Calculated properties

ZrSi₂C₂Sn (P3m1, no. 156) by PBE -> calculated band gap 0.00 eV
NaFeO₂ (sodium ferrite) (C2/m, no. 12) by PBEsol -> largest spin moment on one atom 3.760 μB; vs experiment: NaFeO2 (β, Pna21): ordered moment 4.2 μB (for Fe, 290 K)
MgTiS₃ (P4mm, no. 99) by r²SCAN+D3(BJ) -> energy of formation -1.27 eV/atom
Ti₂IrPdSi₄ (Pm, no. 6), uniaxial strain ∥ [010]: +1.5% by PBE -> volume 14.8 Å³/atom